Crystal; Symmetry; Theory; Remark; Mixing enthalpy with respect to P3̄1m Ag₃O and P3̄1m Cu₃O [meV atom⁻¹]
monoclinic Cu₅AgO₂; #8; r²SCAN+D4; doubtful: it includes the strain energy of another functional's geometry; 23.10